Computed values

compound  symmetry  system  functional  remark  surface energy [J/m2]
RuO2  P42/mnm  (110) surface, 15.8 Å film  DFT-r2SCAN  -  1.42
Bi1 K1 Sr1  P6_3/mmc  (10-10) face, 5.1 Å film  DFT-HSE06  doubtful: it includes the strain energy of another functional's geometry  0.76